Calculated properties

formula, space group, method, result
cubic ZrNi₄Ga, "F4̄3m, No. 216", r2SCAN, "optical dielectric constant (real part, 633 nm) -2.8; imaginary part of the dielectric function at 633 nm 19"
monoclinic MnSc₂CrO₆, "P2₁/c, No. 14", r2SCAN+U, critical temperature for antiferromagnetic order 39 K; MFA critical temperature Tc 55 K; Weiss temperature 8.7 K; magnon bandwidth 13 meV; maximum magnon velocity v_max 2.0 km s⁻¹; magnon velocity (minimum) 1.5 km s⁻¹
cubic Rb₃HTe, "Pm3̄m, No. 221", r2SCAN+rVV10, cell volume per atom 34.1 Å³ per atom
tetragonal Ti₂NbAuN, "P4/mmm, No. 123", r2SCAN, magnetisation μ0M 0.052 T; spin polarization at the Fermi level -5 %
CrVO4-type TiPO4, Cmcm, HSE06, calculated direct gap Eg^dir 3.32 eV
hexagonal Ti₃GeC₂, "P6₃/mmc, No. 194", r2SCAN, lightness (L*) 76; CIE a* -1; color parameter b* 3; C* 3
tetragonal SrAu₂GaSn, "I4̄m2, No. 119", r2SCAN, absorptive part of the interband relative permittivity at 3 eV 8.0; absorptive part of the interband relative permittivity at 5 eV 5.5
monoclinic Co₃PdSe₈, "C2/m, No. 12", r2SCAN+rVV10, mean Co Bader volume 10.3 Å³; mean Pd Bader volume 15.4 Å³; mean Se Bader volume 21.6 Å³